1. hydrogenated amorphous silicon carbonitride (SiCN:H) with 39% H (modelled as Si36N22C28H54), reaction Si-N + HF → Si-F + H-N of one molecule with one Si-N bond, at one 1.73 Å bond picked as typical, with the attacked Si bonded to 1 H and 3 N, and the leaving N to 3 Si at angles of 100° and 131° to the bond: r2SCAN+rVV10 (remark: this method missed its lab check on reaction energies; the glass is a bond-switching model; the attacked bond doesn't fully break) reaction Gibbs energy at 25 °C and 1 bar partial pressure of each gas 0.26 eV, reaction Gibbs energy at 400 °C and 1 bar partial pressure of each gas 0.84 eV, reaction Gibbs energy at 900 °C and 1 bar partial pressure of each gas 1.60 eV